First-principles data

| formula | space group | theory | energy of formation [eV/atom] |
|---|---|---|---|
| luzonite-type In3GaAs4 | P-43m | r2SCAN | -0.4 |